DFT results

Zn2SnO4 [P4122], interstitial B by DFT-r2SCAN -> distance from the B atom to its nearest neighbour, O (charge +3) 1.40 Å